r2SCAN+rVV10//rev-vdW-DF2 predicts that the reaction Al(C2H5)3* + CuI* → Al(C2H5)3I* + Cu* on Al/Cu-terminated θ-CuAl2(101) (remark: this method puts whole depositions too far uphill) has a reaction energy for separately adsorbed reactants and products of 0.49 eV.

optB88-vdW//rev-vdW-DF2 gives AlHF₂(ads) → AlF₂(ads) + H(ads) on the Pt(111) surface (remark: this method puts whole depositions too far uphill) a reaction energy for separately adsorbed reactants and products of -1.56 eV.

r2SCAN+rVV10//rev-vdW-DF2 predicts that the reaction cyclo[C(CF3)CHC(CF3)OSiHO]* → SiHOC(CF3)(CHC(CF3)(O))* on Ir(111) (remark: not checked against measurements) has a reaction energy for separately adsorbed reactants and products of 0.49 eV.

rev-vdW-DF2 gives CO₂(ads) → CO(ads) + O(ads) on HfN(100) with mixed Hf/N termination (remark: not checked against measurements) a reaction energy for separately adsorbed reactants and products of 0.14 eV.

HSE06-D3(BJ)//r2SCAN+rVV10 gives the etch step (*Si)2(*SiH)Si• + Cl2(g) → (*Si)2(*SiH)SiCl + Cl(g) (the dangling bond taking Cl from Cl2) on (2×1) Si(100) with one hydrogen atom chemisorbed on each atom of the surface dimers (1.18 nm² cell) (remark: not checked against measurements; other bonds change too; without the halogen atom's spin-orbit coupling) an E(separated products) − E(separated reactants) of -1.65 eV and an adsorbed product complex energy with respect to the isolated reactants of -3.55 eV.

r2SCAN+rVV10//rev-vdW-DF2 gives the dissociation of Ru(cyclo[C(CH₂CH₂)CHCHCHCH])* into Ru* and cyclo[C(CH₂CH₂)CHCHCHCH]* on the Al/Ru-terminated RuAl(110) surface (remark: this method puts whole depositions too far uphill; the slab's lower magnetic state isn't used) a reaction energy for separately adsorbed reactants and products of 0.75 eV.

HSE06-D3(BJ)//r2SCAN+rVV10 with a ωB97M-V cluster correction predicts that the reaction SnCl4(g) → SnCl3* + Cl* (dissociative adsorption) at the two atoms of one dimer (bare Ge and bare Ge) on 2×1-reconstructed Ge(001), otherwise H-terminated (2.56 nm² cell) (remark: not checked against measurements) has a ΔE_rxn from the separated reactants to the product of -2.81 eV.

rev-vdW-DF2 gives cleavage of SiHCl₃* into SiHCl₂* + Cl* on a Mo₃Si(110) slab terminated by Si and pre-covered by 3.7 N(CH₃)₂ per nm² (1.35 nm² cell) (remark: not checked against measurements; the layer rearranges into a higher form than its reference, and a lower one may exist; the search may have missed a lower arrangement of the layer) a reaction energy for separately adsorbed reactants and products of -0.91 eV.

RPBE//rev-vdW-DF2 gives the reaction Ni(dmap)2* → Ni(dmap)* + dmap* on Ni/Si-terminated NiSi(111) precovered with 10.4 O per nm² (1.54 nm² cell, dmap: 1-dimethylamino-2-propoxide) (remark: this method puts whole depositions too far uphill; the surface itself rearranges; the layer rearranges into a lower form than its reference; an adsorbed state may be short-lived; the layer has a lower arrangement that the search missed; may include a further rebuilding of the surface) a reaction energy for separately adsorbed reactants and products of -2.65 eV.

rev-vdW-DF2 on r2SCAN+rVV10 geometries gives the reaction Si-O + HF → Si-F + H-O of one molecule with one Si-O bond in amorphous Na2Si2O5 (at one 1.57 Å bond picked for a low transition state, with the attacked Si bonded to 4 O, and the leaving O to 1 Si and 3 Na at angles of 99°, 101° and 116° to the bond) (remark: the same calculation in r2SCAN+rVV10 missed its lab check on reaction energies; a learned potential made the glass; other bonds change too; the search is unsure in glasses with a metal; the molecule falls apart with no barrier; the attacked bond doesn't fully break) a ΔE_rxn (vs. free molecule + empty glass, negative = favourable) of -0.82 eV.

r2SCAN+rVV10//rev-vdW-DF2 gives CH₃CH(CH₂)CH₃ group transfer from adsorbed Al(CH₃CH(CH₂)CH₃)F₂ to the Al-terminated Ni₂Al₃(101̄1) surface leaving adsorbed AlF₂ (remark: this method puts whole depositions too far uphill) a reaction energy for separately adsorbed reactants and products of 0.41 eV.

r2SCAN+rVV10//rev-vdW-DF2 predicts that SiH₃Cl(ads) → SiH₂Cl(ads) + H(ads) on Ni-terminated δ-Ni₂Si(100) (axes b < a < c), Cl-precovered at 5.7 nm⁻² (1.05 nm² cell) (remark: not checked against measurements; the layer rearranges into a higher form than its reference, and a lower one may exist) has a reaction energy for separately adsorbed reactants and products of -0.26 eV.

r2SCAN+rVV10 gives the ligand transfer F* + HCOOH → HCOO* + HF, which hands HCOO to a top Al atom (originally bonded to 2 O and 2 F) on amorphous Al₂O₃ with 7.2 F/nm² (1.11 nm² cell) (remark: not checked against measurements; one patch of a glass that a learned potential made; the ligand ends on another atom; the surface is metastable, as it has a lower form) an E_rxn, isolated reactants to isolated products of 0.04 eV.

r2SCAN on r2SCAN+rVV10 geometries gives the reaction Al-N + CH3OH → Al-OCH3 + H-N of one molecule with one Al-N bond in AlN (amorphous) (at one 1.89 Å bond picked as typical, with the attacked Al bonded to 4 N, and the leaving N to 4 Al at angles of 100°, 121° and 122° to the bond) (remark: the same calculation in r2SCAN+rVV10 missed its lab check on reaction energies; a learned potential made the glass; other bonds change too; the search is unsure in glasses with a metal; the molecule falls apart with no barrier; the attacked bond doesn't fully break) a ΔE_rxn (vs. free molecule + empty glass, negative = favourable) of 5.64 eV.

r2SCAN+rVV10//rev-vdW-DF2 gives the reaction Rh(acac)(CO)2* + O* → Rh(acac)(CO)* + CO2* on Rh(100) (acac: acetylacetonate) (remark: this method puts whole depositions too far uphill) a reaction energy for separately adsorbed reactants and products of 0.61 eV.

r2SCAN+rVV10 gives the etch step *TiCl2 + *Cl → TiCl3(g) (the Ti is an adatom, and takes Cl from the terrace) on Ti(0001) with a terrace Cl coverage of 3.4 nm⁻² (1.19 nm² cell) (remark: not checked against measurements; r2SCAN+rVV10's magnetism here may be an artefact) a reaction energy to the adsorbed products, before desorption of 0.39 eV and a ΔE_reaction (product adsorbed, most stable form found) of 0.30 eV.

RPBE//rev-vdW-DF2 gives the elementary step HCOOH* → CHOH* + O* on the Ru(0001) surface precovered by 1.9 chd nm⁻² (1.59 nm² cell, chd: 1,3-cyclohexadiene) (remark: not checked against measurements; an adsorbed state may be short-lived) a reaction energy for separately adsorbed reactants and products of -0.28 eV.

HSE06-D3(BJ)//r2SCAN+rVV10 predicts that the reaction NH* → N* + H* (decomposition of an adsorbed fragment; the group's H moves to a surface Ge atom that is bonded to its site) bridging neighbouring atoms of two dimers in one row (Si and Si) on otherwise adsorbate-free Si₀.₅Ge₀.₅(001) 2×1 surface, epitaxially strained to Si (−2.0%) (2.36 nm² cell) (remark: not checked against measurements; one random arrangement of the alloy; the surface rearranged as it relaxed) has a reaction energy ΔE of 0.74 eV and a best-site reaction energy to the product, among the sites sampled of 0.58 eV.

r2SCAN on r2SCAN+rVV10 geometries predicts that the reaction Zr-O + HBr → Zr-Br + H-O of one molecule with one Zr-O bond in amorphous ZrO2 (mean over 3 typical bonds) (remark: the same calculation in r2SCAN+rVV10 missed its lab check on reaction energies; a learned potential made the glass; the search is unsure in glasses with a metal; many such bonds gave no path; at some sites the attacked bond doesn't fully break; at some sites it includes a lasting rearrangement of the glass) has a ΔE_rxn (vs. free molecule + empty glass, negative = favourable) of 2.30 eV.

RPBE//r2SCAN+rVV10 predicts that the reaction O-GaEt2* + H2O2 → O-GaEt(OOH)* + C2H6 (co-reactant's ligand exchange; following O-H* + GaEt3 → O-GaEt2* + C2H6; the grafted Ga is bonded to one O and one OH of the surface) on hydroxylated α-cristobalite SiO₂(101) (single silanols, 4.9 OH/nm²) (1.63 nm² cell) (remark: not checked against measurements) has an E(separated products) − E(separated reactants) of -0.99 eV, an energy of reaction ΔEr at the most favourable site studied (reactants and products both separated) of -1.29 eV, a reaction energy ΔE from non-interacting reactants to adsorbed products, desorption not included of -0.56 eV and an energy of desorption of the volatile reaction product of -0.42 eV.

RPBE//r2SCAN+rVV10 predicts that the reaction O-H* + GaCl3 → O-GaCl2* + HCl (first ligand exchange) on amorphous InGaZnO4 with 6.9 OH per nm² (1.16 nm² cell) (remark: not checked against measurements; one patch of a glass that a learned potential made) has an E(separated products) − E(separated reactants) of -0.17 eV, an energy of reaction ΔEr at the most favourable site studied (reactants and products both separated) of -0.31 eV, a reaction energy ΔE from non-interacting reactants to adsorbed products, desorption not included of -0.03 eV and an energy of desorption of the volatile reaction product of -0.14 eV.

RPBE//rev-vdW-DF2 predicts that the reaction Al(CH3)* → Al* + CH3* on Al/Cu-terminated η2-CuAl(001) (axes b < c < a) (remark: this method puts whole depositions too far uphill) has a reaction energy for separately adsorbed reactants and products of 0.01 eV.

r2SCAN+rVV10 predicts that the reaction Zr-O + NH3 → Zr-NH2 + H-O of one molecule with one Zr-O bond in Zr₂Al₂O₇ (amorphous) (at one 2.17 Å bond picked as typical, with the attacked Zr bonded to 8 O, and the leaving O to 1 Al and 2 Zr at angles of 97° and 112° to the bond) (remark: this method missed its lab check on reaction energies; a learned potential made the glass; other bonds change too; the search is unsure in glasses with a metal; the attacked bond doesn't fully break) has a ΔE_rxn (vs. free molecule + empty glass, negative = favourable) of 2.52 eV.

r2SCAN+rVV10//rev-vdW-DF2 predicts that the reaction CHCCHCC* → CHCC* + CHC* on the Al/Co termination of CoAl(110) precovered by O at 6.6 per nm² (0.91 nm² cell) (remark: not checked against measurements; the layer rearranges into a higher form than its reference, and a lower one may exist; the energy of spin polarization is rev-vdW-DF2's; the slab's lower magnetic state isn't used) has a reaction energy for separately adsorbed reactants and products of -0.48 eV.